Relaxed structures from a DFT study of the gas-phase oxidative addition RhH(CO)3 + HF → RhH2F(CO)3

They can include metastable forms and fragments. Learned potentials proposed many of the starting structures.

A free molecule (3 C, 1 F, 2 H, 3 O and 1 Rh atoms, singlet), relaxed in ωB97X-D3(BJ):
10
pbc="F F F"
Rh 0.046 0.369 0.032
C -1.806 -0.545 0.228
O -2.858 -0.919 0.383
C 0.463 -0.065 -1.744
O 0.726 -0.275 -2.829
C 1.234 -0.991 1.052
O 1.926 -1.621 1.68
F -0.341 1.078 1.839
H -0.637 1.623 -0.577
H 1.247 1.347 -0.065
